## methylated amorphous SiO2 (a model of SiOCH), with 2.8 Si-CH3 and 1.4 OH per nm², carrying the product of O-H* + Ru(dmbd)(CO)3 → O-Ru(CO)3(dmbd·H)*, reaction Ru(CO)3(dmbd·H)* + H2 → RuH(CO)3* + dmbd·H2, 1.45 nm² cell, gas at 10 Pa
transition-state theory on rev-vdW-DF2//r²SCAN+rVV10 results
remark: not checked against measurements; a higher saddle may lie on the way; one patch of a glass that a learned potential made; the slab may have a lower form
Arrhenius activation energy of the reaction from the adsorbed state at 250 °C: 1.03 eV
log10(k/s⁻¹) from the adsorbed state at 250 °C: 1.5
log10 of the reverse rate constant in s⁻¹ at 250 °C: 5.1
log10 of the probability of reaction per gas-surface collision at 250 °C: -11.2

## NH2/NH-terminated amorphous Si3N4 (4.3 NH2/nm², 4.3 NH/nm²), reaction N-H* + MoO2Cl2 → N-MoO2Cl* + HCl at a full inhibitor layer of benzoic acid (bound by PhCOOH + NH2* → C7H5O2* + NH3; 4.3 per nm²), less one molecule per cell,, A = 1.16 nm², P = 10 Pa
transition-state theory on optB88-vdW//r²SCAN+rVV10 results
remark: not checked against measurements; an unconfirmed saddle; its edge-sharing tetrahedra may be unusually reactive; one patch of a glass that a learned potential made; the slab has a lower form; with estimated vibrations
Arrhenius activation energy of the reaction from the adsorbed state at 400 °C: 1.09 eV
log10(k/s⁻¹) from the adsorbed state at 400 °C: 3.8
log10 of the reverse rate constant in s⁻¹ at 400 °C: 10.8
log10 of the probability of reaction per gas-surface collision at 400 °C: -8.0

## Mo (110), bare, reaction MoO2Br2 → MoO2Br* + Br* at a full inhibitor layer of (dimethylamino)trimethylsilane (bound by SiMe3(NMe2) → SiC5H14N* + ½ H2; 2.0 per nm²), A = 1.54 nm², P = 10 Pa
transition-state theory on r²SCAN+rVV10 results
remark: not checked against measurements; other bonds change too; the inhibitors move aside, over an unknown barrier; with estimated vibrations
Arrhenius activation energy of the reaction from the adsorbed state at 400 °C: 0.64 eV
log10 of the prefactor of the reaction from the adsorbed state in s⁻¹ at 400 °C: 13.2
log10(k/s⁻¹) from the adsorbed state at 400 °C: 8.4
log10 of the reverse rate constant in s⁻¹ at 400 °C: 7.4
base-10 logarithm of the per-site forward rate in s⁻¹ at 400 °C, assuming no reverse reaction: 4.1

## a-HfO2 with a surface OH coverage of 6.7 per nm², reaction O-H* + MoCl5 → O-MoCl4* + HCl at a full inhibitor layer of acetic acid (bound by AcOH + OH* → C2H3O2* + H2O; 6.7 per nm²), less one molecule per cell,, A = 1.19 nm², P = 10 Pa
transition-state theory on r²SCAN+rVV10 results
remark: not checked against measurements; a surface atom is drawn up, over an unknown barrier; from a constrained structure, not a true saddle; one patch of a glass that a learned potential made; with estimated vibrations
Arrhenius activation energy of the reaction from the adsorbed state at 400 °C: 2.93 eV
log10 of the prefactor of the reaction from the adsorbed state in s⁻¹ at 400 °C: 13.2
log10(k/s⁻¹) from the adsorbed state at 400 °C: -8.8
log10 of the probability of reaction per gas-surface collision at 400 °C: -17.2

## amorphous Al2O3 with 7.2 OH per nm², reaction OH* + CF3C2H4SH → C3H4F3S* + H2O, 1.11 nm² cell, gas at 10 Pa
transition-state theory on ωB97M-V//r²SCAN+rVV10 results
remark: r2SCAN+rVV10 missed its lab check on sticking probabilities; a lower path may exist; one patch of a glass that a learned potential made; the slab has a lower form
Arrhenius activation energy of the reaction from the adsorbed state at 250 °C: 0.99 eV
log10(k/s⁻¹) from the adsorbed state at 250 °C: 2.5
log10 of the reverse rate constant in s⁻¹ at 250 °C: 3.0
log10 of the probability of reaction per gas-surface collision at 250 °C: -7.0

## bare TiN(100) slab, reaction [C2H3O2]* + MoCp2H2 → H* + [C2H3O2]MoH(C5H5)2* (MoCp2H2 = bis(cyclopentadienyl)dihydridomolybdenum) at a full inhibitor layer of acetic acid (bound by AcOH → C2H3O2* + ½ H2; 5.6 per nm²), less one molecule per cell,, A = 1.78 nm², P = 10 Pa
transition-state theory on rev-vdW-DF2//r²SCAN+rVV10 results
remark: not checked against measurements; from a constrained structure, not a true saddle; the constraint may raise the top; with estimated vibrations
Arrhenius activation energy of the reaction from the adsorbed state at 250 °C: 3.54 eV
log10(k/s⁻¹) from the adsorbed state at 250 °C: -21.8
base-10 logarithm of the per-site forward rate in s⁻¹ at 250 °C, assuming no reverse reaction: -26.2

## Ru (0001), bare, reaction Zr(NMe2)4 → C8H23N4Zr* + H* (by C-H scission; Zr(NMe2)4 = tetrakis(dimethylamido)zirconium), A = 1.01 nm², P = 10 Pa
transition-state theory on optB88-vdW//r²SCAN+rVV10 results
remark: r2SCAN+rVV10 missed its lab check on sticking probabilities; crowded by its periodic images
Arrhenius activation energy of the reaction from the adsorbed state at 250 °C: 0.37 eV
log10(k/s⁻¹) from the adsorbed state at 250 °C: 9.6
log10 of the reverse rate constant in s⁻¹ at 250 °C: 5.2
log10 of the probability of reaction per gas-surface collision at 250 °C: 0.0

## Cu (111), bare, reaction CHO2* + H2O → HCOOH + OH* at a full inhibitor layer of HCOOH (bound by HCOOH → CHO2* + ½ H2; 6.7 per nm²), A = 1.48 nm², P = 10 Pa
transition-state theory on rev-vdW-DF2//r²SCAN+rVV10 results
remark: r2SCAN+rVV10 missed its lab check on layers' densities and losses; includes a rearrangement of the surface
Arrhenius activation energy of the reaction from the adsorbed state at 250 °C: 0.29 eV
log10(k/s⁻¹) from the adsorbed state at 250 °C: 10.5

## a-TiO2 with a surface OH coverage of 4.1 per nm², reaction [C4H9S]* + Ru(EtCp)2 → EtCp* + [C4H9S]Ru(EtCp) (Ru(EtCp)2 = bis(ethylcyclopentadienyl)ruthenium) at a full inhibitor layer of butanethiol (bound by BuSH + OH* → C4H9S* + H2O; 2.7 per nm²), less one molecule per cell,, A = 1.46 nm², P = 10 Pa
transition-state theory on r²SCAN+rVV10 results
remark: not checked against measurements; a higher saddle may lie on the way; from a constrained structure, not a true saddle; one patch of a glass that a learned potential made; the constraint may raise the top; the products lie above the transition state; with estimated vibrations
Arrhenius activation energy of the reaction from the adsorbed state at 250 °C: 2.05 eV
log10 of the prefactor of the reaction from the adsorbed state in s⁻¹ at 250 °C: 12.7
log10(k/s⁻¹) from the adsorbed state at 250 °C: -7.0
log10 of the probability of reaction per gas-surface collision at 250 °C: -18.3

## W (110), bare, reaction SiH2(NEt2)2 → SiH(NEt2)2* + H* (SiH2(NEt2)2 = bis(diethylamino)silane), A = 1.13 nm², P = 10 Pa
transition-state theory on optB88-vdW//r²SCAN+rVV10 results
remark: r2SCAN+rVV10 missed its lab check on sticking probabilities; crowded by its periodic images
Arrhenius activation energy of the reaction from the adsorbed state at 250 °C: 0.08 eV
log10(k/s⁻¹) from the adsorbed state at 250 °C: 12.6

## Cu2O(100) with a bridging OH density of 5.6 nm⁻², as a model of the native oxide on Cu, reaction [C5H7O2]* + HfCl4 → Cl* + [C5H7O2]HfCl3* at a full inhibitor layer of acetylacetone (enol) (bound by Hacac + OH* → C5H7O2* + H2O; 2.8 per nm²), A = 1.43 nm², P = 10 Pa
transition-state theory on r²SCAN+rVV10 results
remark: not checked against measurements; from a constrained structure, not a true saddle; with estimated vibrations
Arrhenius activation energy of the reaction from the adsorbed state at 250 °C: 0.20 eV
log10 of the prefactor of the reaction from the adsorbed state in s⁻¹ at 250 °C: 11.9
log10(k/s⁻¹) from the adsorbed state at 250 °C: 10.0
base-10 logarithm of the per-site forward rate in s⁻¹ at 250 °C, assuming no reverse reaction: -0.3